First-principles data

## La₄AlInO (I4mm)
vdW-DF-cx results
remark: doubtful: it includes the strain energy of another functional's geometry
La₄Al₂O–La₄In₂O mixing energy (I4/mmm endmembers as reference): 4.643 meV atom⁻¹